Ag2Se3 (Immm); DFT-HSE06; volume per atom: 22.6 Å³ per atom
Au3GeS4 (Pmn21); DFT-r2SCAN; volume per atom: 21.6 Å³ per atom
ordered SnS1.5Se0.25Te0.25 (R3m); PET-OMat-S (machine-learned potential); volume per atom: 26.0 Å³ per atom
Al2SSe2 (Cc), +0.5% uniaxial strain along [001]; MACE-MPA-0 (machine-learned potential); volume per atom: 24.8 Å³ per atom